First-principles data

With r²SCAN, we obtain for KC3ON4H (space group C2/c) an energy above competing phases of 39 meV/atom.
Calculations on Nb<sub>2</sub>TaN<sub>3</sub> (space group R32) with r²SCAN yield a calculated band gap of 0.00 eV.
Calculations on Ba4In2Te2S5 (space group P4/mbm) with r2SCAN+rVV10 yield an energy of formation of -1.80 eV/atom.
With r2SCAN+rVV10, we obtain for Hg3ZnS4 (space group P-43m) a density of 6.92 g/cm³, an energy above competing phases of 42 meV/atom and a cohesive energy of 2.41 eV/atom.
With r2SCAN+U, we obtain for Mg13Ni4VO18 (space group C2) a bulk modulus of 177 GPa.
With r²SCAN, we obtain for the (11-22) surface of Zr9O2N4 (space group P-3c1) a work function of 3.49 eV.
With r2SCAN+rVV10, we obtain for Y3SbSe3 (space group I4132) a shear modulus of 31 GPa and a Young's modulus of 78 GPa.
Calculations on AlTi6O3 (space group P63/mmc) with r²SCAN yield a bulk modulus of 185 GPa.
Calculations on Cd<sub>2</sub>MgSe<sub>3</sub> (space group Imm2) with r2SCAN+rVV10 yield a net moment of 0.00 μB/atom.
Calculations on a H interstitial defect in BiCs<sub>3</sub>O (space group Cm) with r2SCAN+rVV10, against HSE06's band edges yield a defect's donor level, below the conduction-band bottom of 0.98 eV, a defect's acceptor level, above the valence-band top of 0.31 eV, a defect's deepest level, from the nearer band edge of 0.31 eV and a formation energy of interstitial H⁺ at the valence-band top of 0.56 eV.
With r²SCAN, we obtain for KAl11O17 (space group P63/mmc) a shear modulus of 86 GPa and a Young's modulus of 221 GPa.
With HSE06, we obtain for Zn5Al18O32 (space group R3m) a calculated band gap of 5.50 eV.
With r²SCAN, we obtain for the Al<sub>3</sub>Co<sub>2</sub>La (530) surface (space group Cmcm) a work function of 3.44 eV.
With r²SCAN, we obtain for Cu2MgSiTeSe3 (space group Cm) a volume of 23.2 Å³/atom.
With r2SCAN+D4, we obtain for the HgBiO<sub>2</sub>Cl (010) surface (space group C2/c) a surface energy of 0.20 J/m2.
Calculations on ordered Mg<sub>0.4</sub>Hg<sub>0.2</sub>Zn<sub>0.4</sub>Se (space group I-4m2) with r2SCAN+rVV10 yield an energy of formation of -0.94 eV/atom.
Calculations on Si<sub>3</sub>Te<sub>4</sub> (space group R-3m) with r2SCAN+rVV10 yield an energy of formation of 0.09 eV/atom.
Calculations on ordered In<sub>0.25</sub>Ga<sub>0.75</sub>S (space group R3m) (no spin) with r²SCAN yield a density of 3.95 g/cm³ and a cohesive energy of 3.56 eV/atom.
Calculations on Pd<sub>3</sub>NbTe (space group Pmmm) with r²SCAN yield an energy of formation of -0.40 eV/atom.
Calculations on a neutral missing O atom in VBeLiO<sub>4</sub> (space group I-4) with r2SCAN+U yield a change of the net moment by a vacancy of 2 μB.
With r²SCAN, we obtain for the (010) surface of ZrNiH3 (space group Cmcm) an adsorption energy of whole H2 in r2SCAN of -0.28 eV.
With r2SCANh, we obtain for MoSb2O8 (space group P21) a net moment of 0.00 μB/atom.
With r²SCAN, we obtain for the (100) surface of Ni2Cu2Zn3Sn (space group P-4m2) (remark: on the NiCuZn2 side of (100), next to Cu, Ni and Zn) an energy of H2's fragments side by side in r2SCAN of -0.71 eV.
Calculations on Hg(HF)F<sub>2</sub>·H<sub>2</sub>O (space group C2/m) with r2SCAN+rVV10 yield an energy of formation of -1.43 eV/atom.